First-principles data

r2SCAN+rVV10 with independent particles and HSE06's gap, at 450 nm predicts that sodium lutetium sulfide (R-3m, rhombohedral) (gap: HSE06, wavelength: 450, thickness: 500) has a refractive index at 450 nm (for photon energies below the direct gap) of 2.41 and a Δn at 450 nm (for hν < direct Eg) of 0.163.